First-principles data

AcAtBi2O4 (space group No. 123) by r²SCAN → energy separation between the two highest valence bands 0.67 eV
AcClH2O2 (space group No. 11) by r²SCAN → hull distance 0.0 meV per atom, cohesive energy per atom 4.87 eV atom⁻¹, ρ_calc 5.61 g cm⁻³, formation energy with SOC -2.342 eV atom⁻¹
CrRu5Si4 (space group No. 123) by r²SCAN → largest magnetic moment from the spin density integrated over an atomic sphere 2.74 Bohr magnetons
Cu4Ga4Zr3 (space group No. 71) by r²SCAN → ρλ along the worst axis 25.3 ×10⁻¹⁶ Ω m²